With transition-state theory on ωB97M-V//r²SCAN+rVV10, we obtain for the reaction O-H* + Mo(MeCp)(CO)2(NO) → O-Mo(CO)2(NO)* + MeCpH (Mo(MeCp)(CO)2(NO) = dicarbonyl(methylcyclopentadienyl)(nitrosyl)molybdenum) on methylated a-SiO₂ (SiOCH model) with 2.8 Si-CH₃ and 1.4 OH per nm² (1.45 nm² surface unit cell, gas-phase pressure of 10 Pa) (remark: not checked against measurements; one patch of a glass that a learned potential made; the slab may have a lower form) a Arrhenius activation energy of desorption of the gaseous product (250 °C) of 1.09 eV and a log10 of the rate constant of desorption of the gaseous product in s⁻¹ (250 °C) of 8.0.